Simulation summary

TaMo in P4mm, (110) surface, 4.5 Å film by EAM (force field) -> surface formation energy 2.09 J/m2
Mg2AgAlSe4 in I-42m, (100) surface, 14.9 Å film by MACE-MPA-0 (machine-learned potential) -> surface formation energy 0.71 J/m2
Mg2ZrRh in P4mm, (110) surface, 9.2 Å film by GGA-PBEsol -> surface formation energy 1.28 J/m2
SrCuInS3 in P21/m, (010) surface, 7.8 Å slab by HISS (remark: doubtful: it includes the strain energy of another functional's geometry) -> surface formation energy 0.42 J/m2
YPt2Al in R-3m, (11-20) surface, 4.3 Å slab by r2SCAN meta-GGA -> surface formation energy 1.48 J/m2
Fe2Co5Ge in Pbam, (100) surface, 9.7 Å slab by HSE06 hybrid DFT (remark: doubtful: it includes the strain energy of another functional's geometry) -> surface formation energy 1.86 J/m2
Ca2PdH4 in I4/mmm, (100) surface, 7.0 Å slab by PET-OMAD-S (machine-learned potential) -> surface formation energy 0.90 J/m2
TaNb2Al in P4/mmm, (110) surface, 9.5 Å film by rev-vdW-DF2 (remark: doubtful: it includes the strain energy of another functional's geometry) -> surface formation energy 2.33 J/m2